Calculated properties

Formula & Space group & System & Functional & Electron band mass [m₀] \\
\hline
ordered Hf$_{0.5}$Zr$_{0.5}$O$_2$ & Pc, no. 7 & pressure: 4 GPa & GLLB-SC & 1.45 \\
Zn5SSe2Te2 & R3m & - & PBE+D3(BJ) & 0.08 \\